Formula  Symmetry  Functional  Cell volume per atom [Å3/atom]
Y2Cu2Sn  Cmmm, #65  DFT-r2SCAN  21.2